Calculated properties

GGA-PBEsol run on α-cristobalite SiO2(101) surface with 4.9 single silanol groups per nm², band of the O-H stretch of weakly hydrogen-bonded OH bonded to Si (one mode per cell) at the reacting site after the step O-HfCl3* + H2S → O-HfCl2(SH)* + HCl (earlier: HfCl4 binds at O-H and loses Cl as HCl), 1.6 nm² cell (remark: such values missed their lab check in r2SCAN+rVV10; the product may have lower forms) finished: ν̃_harm = 3173 cm⁻¹
rev-vdW-DF2 run on otherwise H-passivated (110) surface of Si, band of the Si-H stretch of SiH bonded to three Si (3 modes per cell) at the reacting site before the step SiHCl3(g) → SiCl3* + H* (at two bonded surface atoms (bare Si and bare Si)), 1.3 nm² cell finished: intensity-weighted band centre (harmonic) = 2061 cm⁻¹
rev-vdW-DF2 run on β-Si3N4(0001) with 6.0 NH2 and 6.0 NH per nm², band of the wag of NH2 bonded to Hf and Si (mixed with the twist of NH2 bonded to Hf and Si; the highest in wavenumber of 3 such; one mode per cell) at the reacting site before the step N-HfCl3* + NH3 → N-HfCl2(NH2)* + HCl (earlier: HfCl4 binds at N-H and loses Cl as HCl), 1.5 nm² cell (remark: such values missed their lab check in r2SCAN+rVV10) finished: ν̃_harm = 925 cm⁻¹